PBEsol predicts that Bi2InTeSe3Cl [Cm] has an average nearest-neighbor distance around Se (CN = 3) of 2.801 Å and an average nearest-neighbor distance around Te (CN = 3) of 2.941 Å. r2SCAN predicts that Tl2TeSeO6F2 [Pm] has an average nearest-neighbor distance around Se (CN = 3) of 1.713 Å.